Relaxed structures from a DFT study of an ordered monolayer of the phosphonic acid C6H6F9O3P (R-PO(OH)2 → RPO3H* + H*, R = 1H,1H,2H,2H-perfluorohexyl, H* on a surface anion) on bare rutile TiO2(110)

They can include metastable forms, forms that only their symmetry keeps from distorting, and reference structures, such as a clean host or a free molecule. Many lattices were held, and may come from another functional. Learned potentials proposed many of the starting structures, and made any amorphous part.

A slab (12 C, 18 F, 18 H, 45 O, 2 P and 18 Ti atoms), relaxed in rev-vdW-DF2 with the first 27 atoms held:
113
Lattice="7.142 5.2301 0 -3.8299 5.23 0 0 0 42" pbc="T T F"
H -3.136 5.734 1
H -0.756 7.477 1
H 1.625 9.221 1
H -0.01 4.998 1.433
H 2.371 6.741 1.433
O -1.346 6.812 1.391
H 4.751 8.485 1.433
O 1.035 8.555 1.391
O 3.415 10.299 1.391
O -1.915 2.615 2.001
O 0.466 4.358 2.001
O 2.846 6.102 2.001
Ti 0 0 3.27
Ti 2.381 1.743 3.27
O 0.441 1.895 3.27
Ti -0.725 3.487 3.27
Ti 4.761 3.487 3.27
O 2.821 3.639 3.27
O -1.89 5.078 3.27
Ti 1.656 5.23 3.27
O 5.202 5.382 3.27
O 0.491 6.821 3.27
Ti 4.037 6.973 3.27
O 2.871 8.565 3.27
O -1.915 2.615 4.538
O 0.466 4.358 4.538
O 2.846 6.102 4.538
O -3.798 5.217 5.321
O -1.426 6.95 5.316
O 0.961 8.703 5.309
O 0.037 2.446 6.528
O 2.421 4.188 6.534
O 4.812 5.938 6.536
Ti -0.229 7.831 6.518
Ti -1.895 2.598 6.586
Ti 0.482 4.334 6.581
O -1.459 4.498 6.567
Ti -2.616 6.084 6.574
Ti 2.867 6.08 6.623
O 0.918 6.237 6.57
O 3.308 7.987 6.563
Ti 2.163 9.581 6.556
O 2.378 1.759 7.881
O -3.812 5.227 7.901
O 0.953 8.71 7.853
O -1.876 2.586 8.546
O 0.473 4.288 8.526
O 2.9 6.064 8.527
O 0.509 6.776 9.73
Ti 1.592 5.14 9.784
Ti -1.421 6.975 9.796
Ti 4.146 6.959 9.789
O 2.916 8.537 9.837
Ti 1.007 8.658 9.759
O 0.477 1.87 9.916
O 2.89 3.653 9.897
O -1.867 5.087 9.932
Ti -3.799 5.222 9.868
O 5.201 5.328 9.905
Ti -0.696 3.466 10.046
O 0.507 4.377 11.07
O 5.222 7.785 11.109
O 2.791 6.155 11.184
H 2.275 6.882 11.623
O 1.052 8.328 11.836
O -1.194 7.119 11.905
O 3.262 10.403 11.883
H 2.907 5.015 12.21
H 4.488 7.921 12.476
P 3.576 2.901 12.628
H -1.555 5.894 12.731
O 2.896 4.278 12.932
P -3.283 4.613 13.16
O -1.805 5.106 13.348
O 3.905 8.274 13.251
H 0.499 5.429 14.017
H 1.914 6.471 14.337
C 0.015 7.565 14.31
H 5.682 4.894 14.417
H -0.335 1.026 14.575
C 6.74 5.152 14.581
C 0.851 6.308 14.576
H 2.828 2.211 14.721
H 4.277 3.198 14.84
C 3.453 9.804 15.898
F 1.129 3.702 15.954
H -2.596 4.684 15.963
H 3.216 8.732 15.984
C 0.726 6.033 16.066
F 2.854 5.047 16.322
F -0.599 5.798 16.394
C 1.536 4.832 16.62
F 1.126 7.16 16.761
F 5.295 5.286 16.966
F -0.091 1.395 17.092
C 6.667 5.297 17.081
F 2.316 2.363 18.164
C 1.385 4.576 18.164
F 0.129 4.101 18.398
F -2.563 4.546 18.501
F 2.671 8.651 18.516
C 3.217 9.908 18.459
F 3.657 4.013 18.697
C 2.392 3.558 18.786
F 1.551 5.746 18.847
F 5.374 6.05 19.529
C 6.601 5.486 19.727
F 0.36 1.255 19.946
F 2.087 3.397 20.092
F 1.651 9.011 21.009
C 2.697 9.862 21.036
F 3.839 9.155 21.201
F 6.374 5.463 22.091

A slab (12 C, 18 F, 18 H, 45 O, 2 P and 18 Ti atoms), relaxed in rev-vdW-DF2 with the first 27 atoms held:
113
Lattice="-8.5913 1.7433 0 1.4492 -6.9734 0 0 0 42" pbc="T T F"
H -6.449 -4.726 1
H -4.068 -2.983 1
H -1.687 -1.239 1
H -3.322 -5.462 1.433
H -0.941 -3.719 1.433
O -4.658 -3.648 1.391
O -2.277 -1.905 1.391
H -7.152 -0.232 1.433
O -8.488 1.582 1.391
O -0.466 -4.358 2.001
O -6.676 -0.872 2.001
O -4.296 0.872 2.001
O -5.202 -5.382 3.27
Ti -1.656 -5.23 3.27
O -2.821 -3.639 3.27
Ti -4.761 -3.487 3.27
Ti 0.725 -3.487 3.27
O -6.701 -3.335 3.27
O -0.441 -1.895 3.27
Ti -2.381 -1.743 3.27
O -4.321 -1.591 3.27
Ti -5.486 0 3.27
Ti 0 0 3.27
O -1.94 0.152 3.27
O -0.466 -4.358 4.538
O -6.676 -0.872 4.538
O -4.296 0.872 4.538
O -4.731 -3.511 5.312
O -2.351 -1.771 5.311
O -8.564 1.721 5.306
O -0.883 -6.273 6.521
Ti -5.932 -4.377 6.537
O -7.099 -2.781 6.527
O -4.716 -1.035 6.521
Ti -0.438 -4.367 6.568
O -2.391 -4.226 6.576
Ti -3.537 -2.636 6.553
O -0.001 -2.482 6.577
Ti -6.649 -0.891 6.618
Ti -1.176 -0.881 6.559
Ti -4.276 0.842 6.575
O -6.207 1.011 6.578
O -8.563 1.723 7.85
O -4.776 -3.454 7.877
O -2.381 -1.745 7.872
O -0.416 -4.429 8.52
O -4.234 0.806 8.544
O -6.594 -0.917 8.552
Ti -1.605 -5.279 9.7
O -0.404 -1.964 9.746
O -5.102 -5.399 9.779
O -2.826 -3.707 9.813
Ti -4.758 -3.522 9.794
O -6.731 -3.402 9.831
Ti -2.351 -1.82 9.835
Ti -8.567 1.634 9.794
Ti -7.737 -1.768 9.901
O -1.888 0.106 9.918
O -4.264 -1.629 9.957
Ti -5.475 -0.046 9.983
O -0.506 -4.311 11.13
O -6.648 -0.892 11.092
O -2.762 -6.094 11.157
H -1.013 -3.655 11.668
O -8.278 1.517 11.744
O -2.166 -2.016 11.817
O -5.092 -3.553 11.92
H -3.617 0.638 11.953
P -6.053 -4.51 12.668
H -4.472 -2.34 12.836
P -2.565 -1.263 13.115
O -2.458 0.249 13.062
H 0.52 -5.806 13.32
H -4.119 -5.72 13.261
O -7.138 -3.719 13.509
O -4.064 -1.657 13.46
C -5.042 -5.469 13.81
H -7.009 0.554 14.013
H -0.475 -1.806 14.063
H -1.679 -3.065 14.386
C -1.513 -1.974 14.395
H -4.317 -3.731 14.947
C -4.74 -4.733 15.122
F -2.452 -5.317 15.436
H -5.661 -4.602 15.706
C -1.744 -1.405 15.8
H -1.651 -0.305 15.81
C -3.728 -5.515 15.946
F -5.41 0.105 15.88
H -2.749 -1.655 16.171
F -8.034 0.15 16.33
F -0.713 -3.348 16.737
C -0.706 -1.971 16.753
C -3.71 -5.08 17.446
F -3.344 -3.759 17.471
F -1.483 -5.691 17.987
F -4.977 -5.161 17.954
C -0.862 -1.49 18.228
F -4.507 -0.25 18.274
F -0.541 -0.157 18.258
C -2.77 -5.893 18.387
F -2.175 -1.619 18.592
F -7.303 -0.571 18.887
C -0.009 -2.244 19.297
F -0.481 -3.518 19.428
C -2.879 -5.54 19.917
F -3.05 -4.214 20.116
F -1.744 -5.935 20.536
F -5.366 0.781 20.477
C -0.042 -1.605 20.726
F -8.133 1.391 20.728
F -1.309 -1.569 21.196
F -7.887 -0.629 21.554

A slab (12 C, 18 F, 18 H, 45 O, 2 P and 18 Ti atoms), relaxed in rev-vdW-DF2 with the first 27 atoms held:
113
Lattice="7.142 5.2301 0 -3.8299 5.23 0 0 0 42" pbc="T T F"
H -3.136 5.734 1
H -0.756 7.477 1
H 1.625 9.221 1
H -0.01 4.998 1.433
H 2.371 6.741 1.433
O -1.346 6.812 1.391
H 4.751 8.485 1.433
O 1.035 8.555 1.391
O 3.415 10.299 1.391
O -1.915 2.615 2.001
O 0.466 4.358 2.001
O 2.846 6.102 2.001
Ti 0 0 3.27
Ti 2.381 1.743 3.27
O 0.441 1.895 3.27
Ti -0.725 3.487 3.27
Ti 4.761 3.487 3.27
O 2.821 3.639 3.27
O -1.89 5.078 3.27
Ti 1.656 5.23 3.27
O 5.202 5.382 3.27
O 0.491 6.821 3.27
Ti 4.037 6.973 3.27
O 2.871 8.565 3.27
O -1.915 2.615 4.538
O 0.466 4.358 4.538
O 2.846 6.102 4.538
O -3.812 5.217 5.319
O -1.427 6.962 5.307
O 0.961 8.708 5.314
O 0.041 2.452 6.542
O 2.416 4.193 6.544
O 4.806 5.942 6.544
Ti -2.621 6.089 6.521
Ti -0.215 7.853 6.527
Ti -1.895 2.607 6.622
Ti 0.476 4.345 6.58
O -1.461 4.499 6.552
Ti 2.867 6.094 6.584
O 0.919 6.243 6.561
O 3.304 7.99 6.562
Ti 2.152 9.586 6.598
O 4.769 3.493 7.868
O -3.804 5.222 7.896
O -1.439 6.958 7.858
O 0.45 4.325 8.532
O 2.882 6.098 8.522
O -1.883 2.605 8.555
Ti 1.623 5.218 9.719
Ti -1.42 6.961 9.735
O 2.825 3.626 9.822
O 0.526 6.82 9.771
Ti 4.116 7.003 9.844
Ti 0.959 8.718 9.835
O 0.475 1.878 9.904
O -1.867 5.072 9.915
Ti -3.804 5.229 9.855
O 5.223 5.367 9.872
O 2.876 8.548 9.876
Ti -0.686 3.477 10.044
O 0.543 4.371 11.094
O 2.84 6.113 11.095
O 5.228 7.805 11.125
O 4.586 3.436 11.871
H 3.02 5.596 11.912
O -1.203 7.007 11.864
O 3.291 10.411 11.891
H 1.494 4.139 12.185
H 4.407 7.897 12.528
P 3.339 2.932 12.607
H -1.483 5.782 12.697
O 2.302 4.102 12.861
P -3.263 4.616 13.167
O -1.752 5.018 13.334
O 3.845 8.276 13.291
H 0.684 5.664 14.056
H 1.945 6.931 14.153
C -0.102 7.701 14.29
H -0.282 1.118 14.462
H 5.751 4.97 14.491
C 0.957 6.621 14.526
C 6.812 5.251 14.585
H 2.766 2.177 14.742
H 4.019 3.413 14.784
H -2.471 4.707 15.886
C 3.575 10.047 15.939
F 3.278 5.684 15.998
C 1.019 6.414 16.027
F 1.678 4.151 16.106
H 3.154 9.086 16.264
F -0.219 6.015 16.488
C 2.055 5.388 16.552
F 1.313 7.622 16.644
F 0.664 1.802 16.662
C -0.018 0.646 16.991
F 5.784 6.211 17.012
C 2.213 5.357 18.115
F 4.342 4.284 18.238
F 2.582 2.985 18.35
C -3.434 5.466 18.439
F -2.066 5.423 18.489
F 2.808 6.519 18.517
C 3.077 4.192 18.692
F 0.979 5.267 18.689
F 3.242 9.431 18.68
F -0.047 2.477 19.199
C -0.132 1.169 19.585
F 5.701 6.107 19.828
F 3.088 4.293 20.04
C 0.633 1.022 20.942
F 1.886 1.514 20.859
F -3.137 4.95 21.307
F -0.035 1.711 21.894

A slab (12 C, 18 F, 18 H, 45 O, 2 P and 18 Ti atoms), relaxed in rev-vdW-DF2 with the first 27 atoms held:
113
Lattice="7.142 5.2301 0 -3.8299 5.23 0 0 0 42" pbc="T T F"
H -3.136 5.734 1
H -0.756 7.477 1
H 1.625 9.221 1
H -0.01 4.998 1.433
H 2.371 6.741 1.433
O -1.346 6.812 1.391
H 4.751 8.485 1.433
O 1.035 8.555 1.391
O 3.415 10.299 1.391
O -1.915 2.615 2.001
O 0.466 4.358 2.001
O 2.846 6.102 2.001
Ti 0 0 3.27
Ti 2.381 1.743 3.27
O 0.441 1.895 3.27
Ti -0.725 3.487 3.27
Ti 4.761 3.487 3.27
O 2.821 3.639 3.27
O -1.89 5.078 3.27
Ti 1.656 5.23 3.27
O 5.202 5.382 3.27
O 0.491 6.821 3.27
Ti 4.037 6.973 3.27
O 2.871 8.565 3.27
O -1.915 2.615 4.538
O 0.466 4.358 4.538
O 2.846 6.102 4.538
O -3.808 5.231 5.314
O -1.438 6.965 5.315
O 0.947 8.71 5.305
O -1.458 4.508 6.547
Ti -0.245 7.841 6.538
Ti 2.14 9.59 6.518
O 0.04 2.457 6.559
Ti -1.903 2.615 6.597
O 2.413 4.196 6.552
Ti 0.475 4.352 6.593
O 4.805 5.948 6.557
Ti -2.615 6.104 6.559
Ti 2.856 6.099 6.635
O 0.911 6.248 6.553
O 3.299 7.996 6.552
O 0.94 8.719 7.839
O -3.801 5.207 7.878
O -1.438 6.962 7.883
O -1.891 2.651 8.538
O 2.839 6.107 8.538
O 0.463 4.364 8.555
Ti 4.713 3.52 9.742
O 5.216 5.41 9.745
O 2.81 3.645 9.827
Ti 1.579 5.223 9.808
Ti -1.452 6.954 9.823
Ti 4.121 7.048 9.815
Ti 3.308 10.44 9.783
O 0.449 1.864 9.926
O -1.897 5.073 9.897
O 0.527 6.85 9.867
O 2.841 8.535 9.884
Ti -0.72 3.486 10.054
O 0.519 4.375 11.131
O 5.221 7.813 11.091
O 2.911 6.072 11.221
H 3.41 5.327 11.644
O 4.667 3.819 11.774
O -1.336 6.959 11.811
O 3.085 10.282 11.941
H 2.777 7.285 12.441
H 1.291 4.128 12.503
P 2.059 9.362 12.652
H 0.318 0.907 12.856
P 2.046 2.224 13.166
O 2.702 8.009 13.152
O 1.892 3.786 13.269
O 0.659 1.598 13.547
H 5.028 6.01 13.746
C 5.226 4.981 14.099
H 0.402 7.361 14.088
H -0.492 5.844 14.232
H 4.241 4.52 14.283
C -0.571 6.936 14.381
H -0.111 0.26 15.21
C 6.057 5.011 15.383
C -0.925 7.26 15.835
H 2.4 9.231 15.779
F 4.929 7.045 15.928
H 2.852 3.116 16.01
H 1.929 1.604 16.106
C 5.321 5.822 16.438
F 1.356 7.235 16.532
F 0.243 5.317 16.572
F 4.164 5.17 16.833
C 0.111 6.676 16.779
F 0.037 1.745 17.314
C 6.19 6.097 17.7
F 2.954 10.155 18.079
C -0.239 6.898 18.285
F 3.139 2.952 18.44
F 4.711 7.771 18.54
F -1.264 6.044 18.6
C 5.463 6.702 18.938
F 1.568 5.504 18.995
F 1.819 7.708 19.158
C 0.934 6.677 19.291
F 4.642 5.753 19.475
F 0.034 3.002 19.664
C -0.731 1.969 20.079
F 0.077 0.969 20.5
C 0.517 6.626 20.797
F -1.489 2.384 21.118
F -0.239 5.542 21.066
F -0.175 7.738 21.135
F 1.638 6.566 21.552
